Simulation summary

r2SCAN+rVV10 gives monoclinic Pb18Ti5TeO36 (Cm) a volume of 16 Å³/atom.